{"compound": "4H-SiC", "space_group": "P63mc", "system": "Si on C's site next to interstitial C, 4H polytype, charge +1, spin 1/2, on the quasi-cubic site of C, about Cs symmetry", "method": "PBEsol on HSE06 geometries", "remark": "this charge is never the stable one", "combined contribution of all carbon atoms to the net spin magnetisation [electrons]": 0.70, "combined contribution of all silicon atoms to the net spin magnetisation [electrons]": 0.30}